DFT results

Formula  Case  Functional  Remark  Result
Si(100)-(2×1), with one H on each dimer atom  etch step (*Si)2(*SiH)CH + HCl(g) → (*Si)(*SiH)CH2 + *SiCl (HCl breaking the C-Si back bond; C in place of the reacting Si atom), 1.18 nm² cell  transition-state theory on HSE06-D3(BJ)//r2SCAN+rVV10 with a CCSD(T) cluster correction  r2SCAN+rVV10 missed its lab check on barriers  decadic logarithm of the barrier-crossing frequency per vacant site in s⁻¹ from the gas at 1 Torr and 25 °C -19.1; decadic logarithm of the barrier-crossing frequency per vacant site in s⁻¹ from the gas at 1 Torr and 250 °C -9.6; decadic logarithm of the barrier-crossing frequency per vacant site in s⁻¹ from the gas at 1 Torr and 600 °C -4.5; log₁₀ of the surface reaction rate constant k (s⁻¹) from the adsorbed state at 25 °C -13.1; log₁₀ of the surface reaction rate constant k (s⁻¹) from the adsorbed state at 250 °C -2.3
α-cristobalite SiO2(101) with 2.4 OSiMe3 and 2.4 OH per nm²  etch step (*O)Si(CH3)3 + HF(g) → (*O)SiF(CH3)2 + CH4(g) (HF replacing CH3), 1.63 nm² cell  transition-state theory on HSE06-D3(BJ)//r2SCAN+rVV10  r2SCAN+rVV10 missed its lab check on barriers  common logarithm of the reaction frequency per free site in s⁻¹ at 25 °C, gas supplied at 1 Torr -20.5; common logarithm of the reaction frequency per free site in s⁻¹ at 250 °C, gas supplied at 1 Torr -10.7; common logarithm of the reaction frequency per free site in s⁻¹ at 600 °C, gas supplied at 1 Torr -5.4; log10 k (k in s⁻¹) at 25 °C, starting from the adsorbed state -15.8; log10 k (k in s⁻¹) at 250 °C, starting from the adsorbed state -3.9; log10 k (k in s⁻¹) at 600 °C, starting from the adsorbed state 2.3